{"compound": "MgZnW2O8 (magnesium zinc tungsten oxide)", "space_group": "#3", "system": "Cl_{O} defect (site 3 of 4), substitution level 1/16", "method": "DFT-r2SCAN", "net μ_spin per cell [Bohr magnetons]": 1, "largest atomic spin magnetic moment [Bohr magnetons]": 0.778}
{"compound": "Al2O3 (aluminum oxide)", "space_group": "#148", "system": "Ge_{Al} defect (site 1 of 3), 25% Ge substitution", "method": "PBE+D3", "remark": "doubtful: the moment doesn't fit the electron count, so bands are partly filled on this k-mesh", "net μ_spin per cell [Bohr magnetons]": 0.861, "largest atomic spin magnetic moment [Bohr magnetons]": 0.209}
{"compound": "Ba2SrWO6 (barium strontium tungsten oxide)", "space_group": "#148", "system": "neutral W_{Ba} defect, 30-atom supercell", "method": "DFT (LDA)", "net μ_spin per cell [Bohr magnetons]": 2, "largest atomic spin magnetic moment [Bohr magnetons]": 0.779}
{"compound": "zinc-blende GaP", "space_group": "F-43m", "system": "Si substituting for Ga, 12.5% Si", "method": "PBE+D3", "remark": "doubtful", "net μ_spin per cell [Bohr magnetons]": 0.000, "largest atomic spin magnetic moment [Bohr magnetons]": 0.000}
{"compound": "In3GaAl2P6 (indium gallium aluminum phosphide)", "space_group": "#156", "system": "Sn_{P} defect (site 4 of 6), 4.17% Sn substitution", "method": "vdW-DF-C09", "remark": "doubtful: the moment doesn't fit the electron count, so bands are partly filled on this k-mesh", "net μ_spin per cell [Bohr magnetons]": 0.555, "largest atomic spin magnetic moment [Bohr magnetons]": 0.193}
{"compound": "LiC (lithium carbide)", "space_group": "#71", "system": "neutral H_{i} defect, 32-atom supercell at -1.2% (001) epitaxial strain", "method": "DFT-PBEsol", "net μ_spin per cell [Bohr magnetons]": 0.994, "largest atomic spin magnetic moment [Bohr magnetons]": 0.199}
{"compound": "CaF2 (calcium fluoride)", "space_group": "#139", "system": "Sc_{Ca} defect, (001)-oriented, in-plane biaxial strain of +1%, 1 of 8 sites doped", "method": "DFT-PBEsol", "net μ_spin per cell [Bohr magnetons]": 0.968, "largest atomic spin magnetic moment [Bohr magnetons]": 0.734}
{"compound": "SiCO4", "space_group": "#20", "system": "N_{O} defect (site 1 of 2), 12.5% N substitution", "method": "PBE+D3(BJ)", "net μ_spin per cell [Bohr magnetons]": 1, "largest atomic spin magnetic moment [Bohr magnetons]": 0.295}
{"compound": "TiSiC2", "space_group": "#156", "system": "vanadium substituting for titanium (site 2 of 3), substitution level 1/9", "method": "DFT-PBEsol", "remark": "doubtful", "net μ_spin per cell [Bohr magnetons]": 1.001}
{"compound": "BiSbSe2Te", "system": "As_{Se} defect (next to 1 Bi and 2 Sb) in a sheet, substitution level 1/8", "method": "DFT (LDA)", "remark": "doubtful", "net μ_spin per cell [Bohr magnetons]": 0.016, "largest atomic spin magnetic moment [Bohr magnetons]": 0.002}
{"compound": "Ba2TiRuO6 (barium titanium ruthenium oxide)", "space_group": "#123", "system": "Nb_{Ti} defect, substitution level 1/4", "method": "DFT-PBE", "remark": "doubtful", "net μ_spin per cell [Bohr magnetons]": 4.188}
{"compound": "Fe4Co3Pd intermetallic", "space_group": "#229", "system": "neutral V_{Co} defect, 32-atom supercell", "method": "DFT-PBEsol", "remark": "doubtful", "net μ_spin per cell [Bohr magnetons]": 66.09}
{"compound": "GaAlO3 (gallium aluminum oxide)", "space_group": "#8", "system": "neutral V_{Ga} defect (6-fold site), 30-atom supercell", "method": "DFT-PBE", "net μ_spin per cell [Bohr magnetons]": 2.999, "largest atomic spin magnetic moment [Bohr magnetons]": 0.418}
{"compound": "Li2GaAlTe4 (lithium gallium aluminum telluride)", "space_group": "#82", "system": "Br_{Te} defect, 25% Br substitution", "method": "DFT (LDA)", "remark": "doubtful", "net μ_spin per cell [Bohr magnetons]": 0.001, "largest atomic spin magnetic moment [Bohr magnetons]": 0.000}
{"compound": "WS2 (tungsten sulfide)", "system": "vanadium substituting for tungsten in a sheet, substitution level 1/12", "method": "DFT (LDA)", "remark": "doubtful", "net μ_spin per cell [Bohr magnetons]": 0.039, "largest atomic spin magnetic moment [Bohr magnetons]": 0.008}
{"compound": "CrO3 (chromium oxide)", "space_group": "#40", "system": "neutral V_{O} defect (site 3 of 3), 32-atom supercell", "method": "DFT (LDA)", "net μ_spin per cell [Bohr magnetons]": 2, "largest atomic spin magnetic moment [Bohr magnetons]": 0.782}
{"compound": "Ga2In3P3As2", "space_group": "#8", "system": "neutral V_{In} defect (next to 4 P), 30-atom supercell", "method": "DFT-PBE", "remark": "doubtful", "net μ_spin per cell [Bohr magnetons]": 0.229, "largest atomic spin magnetic moment [Bohr magnetons]": 0.030}
{"compound": "In2PAs", "space_group": "#115", "system": "neutral V_{In} defect, 32-atom supercell", "method": "DFT-PBEsol", "remark": "doubtful: the moment doesn't fit the electron count, so bands are partly filled on this k-mesh", "net μ_spin per cell [Bohr magnetons]": 0.892, "largest atomic spin magnetic moment [Bohr magnetons]": 0.077}
{"compound": "Li5PCl2", "space_group": "#10", "system": "neutral V_{Li} defect (site 3 of 5), 32-atom supercell", "method": "DFT-PBEsol", "remark": "doubtful", "net μ_spin per cell [Bohr magnetons]": 0.052, "largest atomic spin magnetic moment [Bohr magnetons]": 0.011}
{"compound": "Ga2AlAs3 (gallium aluminum arsenide)", "space_group": "#8", "system": "neutral V_{Al} defect, 30-atom supercell", "method": "DFT-PBEsol", "net μ_spin per cell [Bohr magnetons]": 0.977, "largest atomic spin magnetic moment [Bohr magnetons]": 0.111}
{"compound": "YTaO4 (yttrium tantalum oxide)", "space_group": "#4", "system": "neutral V_{Y} defect, 24-atom supercell", "method": "DFT-r2SCAN", "net μ_spin per cell [Bohr magnetons]": 1, "largest atomic spin magnetic moment [Bohr magnetons]": 0.407}
{"compound": "Mn3O4 (manganese oxide)", "space_group": "#141", "system": "Cd_{Mn} defect (site 1 of 2), substitution level 1/12", "method": "PBEsol+U", "remark": "not the ground state", "net μ_spin per cell [Bohr magnetons]": 47, "largest atomic spin magnetic moment [Bohr magnetons]": 4.569}
{"compound": "HfC (hafnium carbide)", "space_group": "#186", "system": "neutral V_{Hf} defect (site 1 of 2), 32-atom supercell", "method": "DFT-PBEsol", "remark": "doubtful: the moment doesn't fit the electron count, so bands are partly filled on this k-mesh", "net μ_spin per cell [Bohr magnetons]": 0.890, "largest atomic spin magnetic moment [Bohr magnetons]": 0.109}
{"compound": "Ta2O5", "space_group": "Cmmm", "system": "N substituting for O (site 3 of 3), 20% N", "method": "TPSS", "net μ_spin per cell [Bohr magnetons]": 1, "largest atomic spin magnetic moment [Bohr magnetons]": 0.537}